Simulation summary

RPBE run on HfZrO4 in P21/m, neutral Hf vacancy, 24-atom cell finished: net spin moment of the cell = 2 μB, largest spin moment on one atom = 0.993 μB
DFT-PBE run on HgZnTe2 in P-4m2, Bi substituting for Te, 5% Bi (remark: doubtful: the moment doesn't fit the electron count, so bands are partly filled on this k-mesh) finished: net spin moment of the cell = 0.516 μB, largest spin moment on one atom = 0.052 μB
r2SCAN+D3(BJ) run on InGaAl₄N₆ in Cm, neutral native Ga interstitial, periodic cell with 24 atoms finished: net spin moment of the cell = 1 μB, largest spin moment on one atom = 0.152 μB
DFT-PBEsol run on In₆P₃As₂Sb in P3m1, Sn at the As position (site 2 of 2), 1 of 6 replaced (remark: doubtful) finished: net spin moment of the cell = 0.287 μB, largest spin moment on one atom = 0.025 μB
DFT-PBE run on tetragonal tungstia in P4/nmm, neutral W vacancy defect, periodic cell with 32 atoms (remark: doubtful) finished: net spin moment of the cell = 4 μB, largest spin moment on one atom = 1.994 μB
DFT-r2SCAN run on Mg₄ZnO₅ in C2/m, Li at the Mg position (site 1 of 2), doped with 25% lithium finished: net spin moment of the cell = 1 μB, largest spin moment on one atom = 0.296 μB
DFT-PBE run on GaAlS₃ in P-1, neutral Ga vacancy defect, periodic cell with 30 atoms finished: net spin moment of the cell = 0.999 μB, largest spin moment on one atom = 0.299 μB
WC run on ScAlO₃ (scandium orthoaluminate) in R3, Zr at the Sc position (site 2 of 2), 1 of 8 replaced finished: net spin moment of the cell = 1 μB, largest spin moment on one atom = 0.287 μB
DFT-PBE run on ZrSnHf₂Si₄O₁₆ in Immm, neutral Si vacancy defect (site 2 of 2), periodic cell with 24 atoms finished: net spin moment of the cell = 3.995 μB, largest spin moment on one atom = 0.840 μB
DFT-r2SCAN run on HfTiO4 in Pmc21, neutral Hf interstitial, 24-atom cell finished: net spin moment of the cell = 0.000 μB, largest spin moment on one atom = 0.400 μB
r2SCAN+rVV10 run on La₂FeAlO₆ in R-3, neutral Fe on the La site, periodic cell with 40 atoms (remark: not the ground state) finished: net spin moment of the cell = 25 μB, largest spin moment on one atom = 3.968 μB
DFT-PBEsol run on 4H-germanium carbide in P6₃mc, neutral C vacancy defect (site 2 of 2), 32-atom simulation cell, -2% equibiaxial strain parallel to (0001) (remark: doubtful) finished: net spin moment of the cell = 0.438 μB, largest spin moment on one atom = 0.064 μB
LAK run on CrZrO₃ in Pnma, N at the O position (2-fold site), doped with 8.33% nitrogen (remark: not the ground state) finished: net spin moment of the cell = 15 μB, largest spin moment on one atom = 3.634 μB
DFT-PBEsol run on HAlO2 in Pa-3, P substituting for O, 1 in 16 finished: net spin moment of the cell = 1 μB, largest spin moment on one atom = 0.158 μB
DFT-PBEsol run on BaSb₂O₆ (barium metaantimonate) in P-31m, neutral native Sb interstitial, periodic cell with 27 atoms finished: net spin moment of the cell = 0.988 μB, largest spin moment on one atom = 0.223 μB
r2SCAN+D4 run on Ga₃AlO₆ in R3, neutral Ga vacancy defect (site 3 of 3), periodic cell with 40 atoms finished: net spin moment of the cell = 3 μB, largest spin moment on one atom = 0.586 μB
DFT-r2SCAN run on VF₄ (vanadium(IV) fluoride), O at the F position (1-fold site) in a sheet, doped with 12.5% oxygen finished: net spin moment of the cell = 1 μB, largest spin moment on one atom = 0.929 μB
WC run on SnSiO₄ in P-42₁m, Nb at the Sn position, 1 of 4 replaced finished: net spin moment of the cell = 1 μB, largest spin moment on one atom = 0.758 μB
DFT-r2SCAN run on α-caesium chloride, neutral Cl vacancy defect, periodic cell with 32 atoms finished: net spin moment of the cell = 1 μB, largest spin moment on one atom = 0.008 μB
DFT-PBEsol run on TiSiO₄ (titanium orthosilicate) in P-6m2, neutral Si vacancy defect, periodic cell with 36 atoms finished: net spin moment of the cell = 4 μB, largest spin moment on one atom = 0.809 μB
PBE+D4 run on Al₄P₃As in R3m, Se at the P position (site 2 of 3), 1 of 12 replaced (remark: doubtful) finished: net spin moment of the cell = 0.333 μB, largest spin moment on one atom = 0.062 μB
DFT-PBE run on Cd7S5Se2 in R3m, neutral Cd vacancy (site 4 of 7), 42-atom cell (remark: doubtful: the moment doesn't fit the electron count, so bands are partly filled on this k-mesh) finished: net spin moment of the cell = 1.538 μB, largest spin moment on one atom = 0.167 μB
DFT-PBE run on HfZrSi₂O₈ in I-4, In at the Si position (site 1 of 2), 1 of 4 replaced (remark: doubtful) finished: net spin moment of the cell = 0.999 μB
DFT-PBE run on SnGeSi₄N₈ in Pm, neutral N vacancy defect (site 3 of 8), periodic cell with 28 atoms (remark: doubtful) finished: net spin moment of the cell = 0.497 μB, largest spin moment on one atom = 0.060 μB
revTPSS run on ZnSiN₂ (zinc silicon nitride) in P3m1, In at the Zn position, 1 of 9 replaced (remark: doubtful) finished: net spin moment of the cell = 0.336 μB, largest spin moment on one atom = 0.012 μB
DFT-PBEsol run on Sc₅In₂N₇ in C2/m, neutral Sc vacancy defect (site 2 of 3), periodic cell with 42 atoms (remark: doubtful) finished: net spin moment of the cell = 0.331 μB, largest spin moment on one atom = 0.023 μB
DFT-PBE run on BaHfS₃ (barium hafnium sulfide) in I4/mcm, neutral Hf vacancy defect, periodic cell with 30 atoms (remark: doubtful) finished: net spin moment of the cell = 0.430 μB, largest spin moment on one atom = 0.062 μB
PBE+rVV10L run on InGa3Te4 in P3m1, Cl substituting for Te (site 2 of 4), 25% Cl (remark: doubtful: the moment doesn't fit the electron count, so bands are partly filled on this k-mesh) finished: net spin moment of the cell = 0.732 μB, largest spin moment on one atom = 0.166 μB
optB88-vdW run on ScIn₂AlO₆ in R3, neutral In vacancy defect (site 1 of 2), periodic cell with 40 atoms finished: net spin moment of the cell = 3 μB, largest spin moment on one atom = 0.523 μB
PBEsol+D3(BJ) run on GaAlP₂ in R3m, neutral Ga on the P site (next to 1 Al and 3 Ga), periodic cell with 28 atoms (remark: doubtful: the moment doesn't fit the electron count, so bands are partly filled on this k-mesh) finished: net spin moment of the cell = 1.771 μB, largest spin moment on one atom = 0.201 μB
DFT-PBEsol run on GaAl₂BAs₄ in Cm, neutral Al vacancy defect (site 2 of 2), periodic cell with 32 atoms (remark: doubtful) finished: net spin moment of the cell = 0.926 μB
DFT-PBEsol run on GaAlAsSb in R3m, neutral Al vacancy defect, periodic cell with 28 atoms (remark: doubtful) finished: net spin moment of the cell = 0.244 μB, largest spin moment on one atom = 0.024 μB